DFT results

PBEsol on r²SCAN+rVV10 geometries predicts that a free-standing (111) slab of monoclinic (P21/c) HfO₂ with 5 cation layers (with 5 H2O taken up on each face per 49 Å² cell) (remark: the same calculation in r2SCAN+rVV10 missed its lab check) has a specific surface energy (mean of both faces, relative to the crystal and free H2O at 0 K) of -0.54 J m⁻² and a mean H₂O uptake energy per molecule, relative to the adsorbate-free film (negative if downhill) of -1.176 eV.
r²SCAN+rVV10 gives a slab model of the tetragonal ZrO₂ (112) surface (P42/nmc, free-standing, 8 cation layers) (indexed on a 3.6 × 3.6 × 5.2 Å cell, with 1 HCl taken up on each face per 37 Å² cell) (remark: not checked against measurements; it may have no barrier to the lower form; only metastable) a specific surface energy (mean of both faces, relative to the crystal and free HCl at 0 K) of 0.79 J m⁻², a formation energy relative to monoclinic P21/c bulk and gas-phase HCl at 0 K of 288.0 meV per cation, a mean HCl uptake energy per molecule, relative to the adsorbate-free film (negative if downhill) of -2.665 eV and an energy relative to the most stable structure found for this film of 49 meV per cation.
r²SCAN+rVV10 gives a free-standing (111) film of 5 cation layers cut from monoclinic (P21/c) Hf0.5Zr0.5O2 (Hf and Zr in alternate planes, with 3 H2O taken up on each face per 49 Å² cell) (remark: this method missed its lab check) a specific surface energy (mean of both faces, relative to the crystal and free H2O at 0 K) of 0.12 J m⁻² and a mean H₂O uptake energy per molecule, relative to the adsorbate-free film (negative if downhill) of -1.554 eV.